PBEsol predicts that La3Fe2RuCo6 (C2/m) (remark: doubtful: it relaxed to a cell whose proportions differ from the given one's by over 8%) has a total magnetic moment per atom of 0.7 Bohr magnetons per atom.